- Zn adatom on Ru(0001) precovered with 11.8 O atoms per nm², 1.02 nm² of surface per periodic cell: rev-vdW-DF2 smallest bond length between Zn of the adsorbate and Ru of the surface 2.65 Å